[PBE0] AuCrO2 (space group R-3m), on the lattice of AgCrO2: calculated energy gap = 2.75 eV